Simulation summary

ordered Ga0.75Al0.25P in P-4m2, no. 115 (with the lattice vectors of Ga3AlAs4) was studied in DD-r2SCANH+SOC, where its calculated direct band gap equals 2.156 eV.
Hf2PdAl3 in R-3m, no. 166 was studied in PBEsol, where its lowest Γ-point phonon frequency excluding acoustic modes (imaginary reported as negative) equals 107.3 1/cm, its phonon-limited basal-plane resistivity at 300 K equals 44.03 micro-ohm cm, its ρ_c (phonon-limited, 300 K) equals 26.24 micro-ohm cm, its e-ph coupling constant equals 0.346 and its electron mean free path λ (300 K) equals 4.796 nm.